DFT results

| Crystal | Symmetry | System | Functional | Remark | Formation energy [eV/atom] | observed |
|---|---|---|---|---|---|---|
| AgZnNbO<sub>4</sub> | I-4 | - | HSE06 | - | -1.83 | - |
| CoCu<sub>3</sub>Sn<sub>4</sub> | P-3m1 | - | r²SCAN | - | 0.04 | - |
| Ga<sub>2</sub>Al<sub>4</sub>P<sub>3</sub>Sb<sub>3</sub> | P-4m2 | P-4m2-ordered, unlike-pair fraction 22% | AM05 | - | -0.23 | - |
| Mo<sub>2</sub>NbVSe<sub>8</sub> | Pmm2 | - | HSE06+D3(BJ) | - | -0.80 | - |
| In<sub>5</sub>SbTe<sub>9</sub> | P31m | - | r²SCAN+D4 | doubtful: it includes the strain energy of another functional's geometry | -0.34 | - |
| MgYRh<sub>2</sub>Sn<sub>2</sub> | P-3m1 | - | r²SCAN | - | -0.72 | - |
| NaSnF<sub>2</sub>I | P2<sub>1</sub>/m | - | r²SCAN | - | -2.11 | - |
| ordered Hg<sub>0.8</sub>Zn<sub>0.2</sub>Te | R-3m | - | PET-OMat-S (machine-learned potential) | - | -0.03 | - |
| NpCl<sub>3</sub> | P6<sub>3</sub>/m | - | PBEsol | - | -1.71 | formation enthalpy = -904 kJ/mol (hexagonal, 298 K) |
| Sb<sub>2</sub>AsBi | I-42d | - | LDA | doubtful: it includes the strain energy of another functional's geometry | 0.13 | - |
| Nb<sub>2</sub>Co<sub>4</sub>Si<sub>3</sub> | P-3m1 | - | PBEsol | - | -0.34 | - |
| Sc<sub>3</sub>Ni<sub>2</sub>Zn | P4/mmm | - | HSE06 | doubtful: it includes the strain energy of another functional's geometry | -0.47 | - |
| TlCaSbBr<sub>6</sub> | P312 | - | PBEsol | - | -1.28 | - |
| Ni<sub>2</sub>GaS<sub>3</sub> | Cc | - | r²SCAN | - | -0.55 | - |
| LaPtAs | I4<sub>1</sub>md | - | HSE06 | - | -1.51 | - |
| C<sub>2</sub>Cl<sub>4</sub>N<sub>3</sub>P | Cmcm | - | LDA | - | -0.41 | - |